Simulation summary

r2SCAN+U shifted to the HSE06 gap run on BaLuFe4O7 in P21, no. 4 finished: static refractive index n(0) = 2.09, electronic dielectric constant = 4.36, n at 589 nm = 2.27, long-wavelength refractive-index anisotropy = 0.046, optical birefringence at 589 nm = 0.153, direct optical absorption onset E_onset at 1 μm⁻¹ = 2.33 eV